At the DFT-r2SCAN level, the neutral Bi_Sb defect (next to 3 Sb and 3 Te) in Ge₂BiSb₃Te₈ (P1, triclinic) (28-atom supercell, referenced to the pure elements) (remark: doubtful: it includes the strain energy of another functional's geometry) shows a formation energy of -0.02 eV.

According to DFT (LDA), a (0001)-oriented ilmenite-type lithium niobate surface (R3̄, rhombohedral) (film thickness 18.9 Å) (remark: doubtful: it includes the strain energy of another functional's geometry) has a surface energy of 0.36 J/m².

At the DFT-r2SCAN level, L10 NiFe (P4/mmm, tetragonal) shows a density of states within about 0.4 eV of the Fermi level of 0.614 states/eV per atom, a spin polarisation near the Fermi level of -58.17 % and a largest spin moment on one atom of 2.957 μB. In experiments on Fe0.5Ni0.5 (alloy, Fm-3m), the ordered moment is 2.6 μB (for Fe, neutron diffraction and magnetometry).

According to PW91, a (101̄0)-oriented WMoSi₂ surface (P3̄m1, trigonal) (film thickness 8.1 Å) has a work function of 4.76 eV.

According to DFT-PBEsol, P substituting for C (next to 6 Mo) in NbMo3C2N2 (P3m1) (1 in 8) (remark: doubtful: it includes the strain energy of another functional's geometry) has a substitution energy of 0.41 eV.

At the PBE+D3(BJ) level, Bi substituting for Hf (site 4 of 5) in HfSSe (P3m1) (1 in 15) shows a substitution energy of 4.11 eV.

According to DFT (LDA), the (110) surface of Pt2Mo-type VNi2 (Immm) (10.2 Å film) has a surface energy of 2.82 J/m².

According to PBEsol+D3(BJ), O substituting for N (site 2 of 2) in β-Si3N4 (P63/m) (1 in 16) (remark: doubtful) has a net spin moment of the cell of 0.097 μB and a largest spin moment on one atom of 0.005 μB.